Calculated properties

DFT (r2SCAN) predicts that CuU3O10 (P-1) has an electron effective mass along the c axis of 3.2 m_0.

r²SCAN + SOC predicts that Ag2Cr2O7 (P-1) has an energy separation of the spin-split valence bands of 0.00 meV, a linear-in-k valence-band spin-splitting parameter of 0.00 eV Å, a conduction-band spin splitting of 0.00 meV and a SOC-induced spin-splitting parameter α (conduction band) of 0.00 eV Å.

r²SCAN+rVV10 gives CaCuMnTe3 (P21/m) a V_zz at the Ca nucleus of 1.67 ×10²¹ V/m², a Ca-site field-gradient asymmetry parameter of 0.18, a size of the Ca NMR quadrupolar coupling C_Q of 1.65 MHz, a highest nuclear quadrupole resonance frequency of calcium of 0.352 MHz, a V_zz at the Cu nucleus of -1.62 ×10²¹ V/m² and a Cu-site field-gradient asymmetry parameter of 0.53.

hybrid DFT (HSE06) predicts that C₄H₆CdO₆ (P1̄, triclinic) has a calculated direct gap E_g^dir of 4.31 eV and a calculated band-gap energy (incl. SOC) of 4.31 eV.

DFT (r2SCAN) gives Na3CrN3 (Cmc21) an E(VB) − E(VB−1) of 0.00 eV.

r²SCAN+rVV10 gives Ba₃InCmS₆ (R3̄c, rhombohedral) a size of the In NMR quadrupolar coupling C_Q of 32.7 MHz, a highest nuclear quadrupole resonance frequency of indium of 5.45 MHz, a V_zz at the S nucleus of 4.88 ×10²¹ V/m², a S-site field-gradient asymmetry parameter of 0.18, a size of the S NMR quadrupolar coupling C_Q of 8.19 MHz and a highest nuclear quadrupole resonance frequency of sulfur of 4.12 MHz.

DFT (r2SCAN) predicts that LaPtCu4 (F-43m) has a Drude plasma energy ħΩ_p of 4.17 eV, a v_F,rms of 4.11 ×10⁵ m/s and a resistivity–mean free path product (ρλ) of 12.8 ×10⁻¹⁶ Ω m².

r²SCAN+rVV10 predicts that Na₂AcPaSe₄ (P2/m, monoclinic) has a Bader volume averaged over Na sites of 9.8 Å^3, a Bader volume averaged over Ac sites of 25.4 Å^3, a Bader volume averaged over Pa sites of 23.4 Å^3 and a Bader volume averaged over Se sites of 38.9 Å^3.